Simulation summary

Crystal; Space group; System; Method; Cell volume per atom [Å^3/atom]
Ti6IrBi; Pm-3; at 6 GPa; PBEsol; 15.9